Calculated properties

Formula  Space group  experiment  Functional  Theoretical min. direct gap [eV]
4H-carborundum  No. 186  SiC (cubic, F-43m): smallest direct gap 6.0 eV (300 K)  LAK  4.263